Calculated properties

Compound; Symmetry; Case; Method; Remark; E_surf [J/m²]
Co2NiSi3(11-20) surface; P-3m1, No. 164; 7.8 Å thick; OFR2; doubtful: it includes the strain energy of another functional's geometry; 0.97
MgTaN2; I41/amd; (101) surface, 11.5 Å film; r2SCAN meta-GGA; -; 2.49
Ta3C2(10-11) surface; R-3c, No. 167; 4.5 Å thick; r2SCAN meta-GGA; -; 3.24
V2Ni3(100) surface; Cmcm, No. 63; 6.3 Å thick; r2SCAN meta-GGA; -; 2.78
Ti4In2C; I41/amd; (001) surface, 19.1 Å film; r2SCAN meta-GGA; -; 1.17
In2AsSb(100) surface; C2/m, No. 12; 13.5 Å thick; MS-PBEl; doubtful: it includes the strain energy of another functional's geometry; 0.57
InAl2P2As(100) surface; I-4m2, No. 119; 6.0 Å thick; r2SCAN meta-GGA; -; 0.92
AlBP2(100) surface; Pmn21, No. 31; 8.6 Å thick; r2SCAN meta-GGA; -; 0.65